First-principles data

| crystal | system | functional | remark | thermodynamic threshold (T = 0 K) [eV] |
|---|---|---|---|---|
| gas-phase dissociative ionization e⁻ + WOCl4(SMe2) → WOCl3(SMe2)⁺ + Cl + 2 e⁻ | - | r2SCAN-D4//ωB97X-D3(BJ) | not checked against measurements | 9.99 |
| gas-phase dissociative ionization e⁻ + SiMe3(NHMe) → SiMe3 + NHMe⁺ (rearranged) + 2 e⁻ | - | ωB97M-V//ωB97X-D3(BJ) | not checked against measurements | 10.36 |
| gas-phase dissociative ionization e⁻ + CF3C≡CH → CF3⁺ + C2H + 2 e⁻ | parent molecule: 3,3,3-trifluoropropyne | B2GP-PLYP-D3(BJ)//ωB97X-D3(BJ) | this method's mean absolute error is over its lab check's limit | 14.46 |
| AlCl(AsH3)⁺ + Cl + 2e⁻ channel in electron ionization of gaseous AlCl2(AsH3) | - | B2GP-PLYP-D3(BJ)//ωB97X-D3(BJ) | not checked against measurements | 10.91 |
| gas-phase dissociative electron attachment e⁻ + BBr3(NCMe) → BBr3⁻ + MeCN | NCMe: acetonitrile | ωB97M-V//ωB97X-D3(BJ) | not checked against measurements | -0.33 |
| gas-phase ion-pair formation e⁻ + GaBr3(OMe2) → GaBr2(OMe2)⁺ + Br⁻ + e⁻ | - | B2GP-PLYP-D3(BJ)//ωB97X-D3(BJ) | not checked against measurements | 6.95 |
| the gas-phase dissociative ionization e⁻ + Co(acac) → Co + acac⁺ (rearranged) + 2 e⁻ | acac: acetylacetonato | B2GP-PLYP-D3(BJ)//ωB97X-D3(BJ) | not checked against measurements; spin-contaminated; an electronic state is unsure | 11.59 |
| gas-phase dissociative electron attachment e⁻ + MoO(acac)2 → Mo(acac)2 + O⁻ | acac: acetylacetonato | ωB97M-V//ωB97X-D3(BJ) | not checked against measurements | 4.62 |